{"formula": "H on Se's site in free-standing monolayer 1T-PtSe2", "xc": "HSE06", "remark": "such sites, shapes and spins missed their lab check", "net spin moment (charge +1) [μB]": 0.0, "distance from the H atom to its nearest neighbour, Pt (charge +1) [Å]": 1.63, "Bader charge of the H atom (charge +1) [e]": -0.11, "net spin moment (charge 0) [μB]": 1, "distance from the H atom to its nearest neighbour, Pt (charge 0) [Å]": 1.58, "Bader charge of the H atom (charge 0) [e]": -0.06}
{"formula": "ZnF2(110) with one added ZnF2 unit", "case": "reaction Zn* + F* + SiCl4(g) → ZnCl* + SiFCl3(g) at the added Zn atom (originally bonded to 5 F), 1.65 nm^2 surface supercell", "xc": "r2SCAN+rVV10", "remark": "not checked against measurements", "reaction energy of the ligand's uptake [eV]": -0.95}